compound & system & functional & remark & shortest bond from adsorbate N to surface Hf [Å] & shortest hydrogen bond (O-H···N, from the surface's H to the acceptor) [Å] & largest change in Si-N bond length on adsorption [Å] & largest change in C-N bond length on adsorption [Å] & largest change in N-H bond length on adsorption [Å] \\
\hline
SiH2(NHtBu)2 adsorbed on amorphous HfO2 with 6.7 OH per nm² & undissociated, 0.42 molecules/nm² & r2SCAN+rVV10 & one small patch, and a learned potential made the glass & 2.81 & 1.72 & 0.059 & 0.030 & 0.025 \\